Simulation summary

[r2SCAN with HSE06 band edges] ZnGeAsP in No. 9, manganese substitutional on zinc (Mn(Zn)) (remark: further charges may be stable): unpaired electrons (charge 0) = 5
[r2SCAN with HSE06 band edges] BaSi₇P₁₀ in No. 1, hydrogen interstitial (Hᵢ), at the chemical potential limit most favorable to the defect (remark: further charges may be stable): formation energy with Fermi level in mid gap = 0.61 eV